Computed values

When NiTi₄S₈ (R3̄m, No. 166) is calculated with r²SCAN, the Ni 3d partial density of states at the Fermi level per eV per Ni atom is 1.13, the Ti 3d partial density of states at the Fermi level per eV per Ti atom is 1.00 and the S 3p partial density of states at the Fermi level per eV per S atom is 0.076. When Y6Ir2O (P21/c) is calculated with r²SCAN, the Y 4d partial density of states at the Fermi level per eV per Y atom is 0.87, the Ir 5d partial density of states at the Fermi level per eV per Ir atom is 0.26 and the O 2p partial density of states at the Fermi level per eV per O atom is 0.041. We ran r²SCAN on Ca₈Ga₂Si (C2/m, No. 12) and found that its Ca 3d partial density of states at the Fermi level per eV per Ca atom is 0.34, its Ga 4s partial density of states at the Fermi level per eV per Ga atom is 0.018, its Ga 4p partial density of states at the Fermi level per eV per Ga atom is 0.17 and its Si 3p partial density of states at the Fermi level per eV per Si atom is 0.15. We ran r²SCAN on BaSrAl2Si2 (P-3m1) and found that its Ba 5d partial density of states at the Fermi level per eV per Ba atom is 0.77, its Sr 4d partial density of states at the Fermi level per eV per Sr atom is 0.59, its Al 3p partial density of states at the Fermi level per eV per Al atom is 0.31 and its Si 3p partial density of states at the Fermi level per eV per Si atom is 0.15. We ran r²SCAN on Ca₃Pd₄Sb₂ (C2/m, No. 12) and found that its Ca 3d partial density of states at the Fermi level per eV per Ca atom is 0.13, its Pd 4d partial density of states at the Fermi level per eV per Pd atom is 0.15, its Sb 5s partial density of states at the Fermi level per eV per Sb atom is 0.011 and its Sb 5p partial density of states at the Fermi level per eV per Sb atom is 0.31. We ran r²SCAN on KRhUS₃ (Cmcm, No. 63) and found that its Rh 4d partial density of states at the Fermi level per eV per Rh atom is 0.61, its U 6d partial density of states at the Fermi level per eV per U atom is 0.069, its U 5f partial density of states at the Fermi level per eV per U atom is 1.08 and its S 3p partial density of states at the Fermi level per eV per S atom is 0.070. When Sc2HfFe9 (R-3m) is calculated with r²SCAN, the Sc 3d partial density of states at the Fermi level per eV per Sc atom is 0.33, the Hf 5d partial density of states at the Fermi level per eV per Hf atom is 0.38 and the Fe 3d partial density of states at the Fermi level per eV per Fe atom is 0.44. When Cu₈In₃Sn (P3m1, No. 156) is calculated with r²SCAN, the Cu 3d partial density of states at the Fermi level per eV per Cu atom is 0.062, the In 5s partial density of states at the Fermi level per eV per In atom is 0.12, the In 5p partial density of states at the Fermi level per eV per In atom is 0.21, the Sn 5s partial density of states at the Fermi level per eV per Sn atom is 0.14 and the Sn 5p partial density of states at the Fermi level per eV per Sn atom is 0.21. We ran r²SCAN on Ba₅Si₄ (C2/m, No. 12) and found that its Ba 5d partial density of states at the Fermi level per eV per Ba atom is 0.29 and its Si 3p partial density of states at the Fermi level per eV per Si atom is 0.097. When Ca₅Pd₂ (C2/c, No. 15) is calculated with r²SCAN, the Ca 3d partial density of states at the Fermi level per eV per Ca atom is 0.44 and the Pd 4d partial density of states at the Fermi level per eV per Pd atom is 0.071. When Sc₄AuAl₃ (P4/mmm, No. 123) is calculated with r²SCAN, the Sc 3d partial density of states at the Fermi level per eV per Sc atom is 0.78, the Au 5d partial density of states at the Fermi level per eV per Au atom is 0.16 and the Al 3p partial density of states at the Fermi level per eV per Al atom is 0.19. When RuIr (P6̄m2, No. 187) is calculated with r²SCAN, the Ru 4d partial density of states at the Fermi level per eV per Ru atom is 0.95 and the Ir 5d partial density of states at the Fermi level per eV per Ir atom is 0.71.